First-principles data

formula; case; method; remark; core-level O 1s binding-energy shift (relative to the mean line inside the monoclinic HfO2 without the defect) [eV]
monoclinic HfO2(001) on amorphous SiO2; "O atom (bonded to 1 Si at 1.57 Å and 1 Hf at 2.00 Å with an angle of 152°; 3.1 Å from the defect's centre; 1.5 Å into the amorphous SiO2 from the interface) at an O vacancy with added 2 H (charge -2; 1.2 Å into the monoclinic HfO2 from the interface) in a stack"; r2SCAN ΔSCF on HSE06 geometries; "atoms' shifts narrowly missed their lab check; one small model of the interface; includes this model's interface dipole"; -0.71